Calculated properties

Sc2TiMn3Si3 in Amm2, no. 38; r2SCAN meta-GGA; shear modulus G: 75 GPa; Young modulus: 179 GPa
Ti6O in P-31m, no. 162; r2SCAN meta-GGA; shear modulus G: 70 GPa; Young modulus: 181 GPa
lanthanum tantalum oxynitride in Ima2, no. 46; r2SCAN+rVV10; shear modulus G: 95 GPa; Young modulus: 247 GPa
Ba8Mn3Os4WO24 in R-3m, no. 166; r2SCAN+U; shear modulus G: 74 GPa; Young modulus: 190 GPa
Mn2TiO6 in P4_2/mnm, no. 136; r2SCAN meta-GGA; shear modulus G: 122 GPa; Young modulus: 315 GPa
NaSrSb in Pnma, no. 62; r2SCAN+rVV10; shear modulus G: 22 GPa; Young modulus: 54 GPa
NiFe10O16 in C2221; r2SCAN+U; shear modulus G: 69 GPa; Young modulus: 184 GPa
Li2CoO2 in Ibca, no. 73; r2SCAN+U; shear modulus G: 49 GPa; Young modulus: 124 GPa